DFT results

Crystal	Symmetry	Case	Functional	Result
Ba2CaPbNb4O12	Fmmm, orthorhombic	neutral Pb-on-Ba antisite defect, periodic cell with 40 atoms	DFT-LDA	electronic DOS in a window of about ±0.4 eV centered on the Fermi energy 0.296 states/eV per atom
Zn2SeTe	P2	-	GGA-PBEsol	length of lattice vector a 7.110 Å; length of lattice vector b 4.107 Å; c lattice constant 9.275 Å; D_calc 6.205 g/cm^3; average nearest-neighbor distance 2.519 Å; angle between the a and c axes of the conventional cell 90.19 °